First-principles data

| Formula | Symmetry | System | Functional | Long-wavelength refractive index (IPA) | Δn(ω→0) in the IPA |
|---|---|---|---|---|---|
| cubic NaSbF6 | Fm-3m | gap: HSE06, wavelength: 589, thickness: 500 | r2SCAN with independent particles and HSE06's gap, at long wavelengths | 1.32 | 0.000 |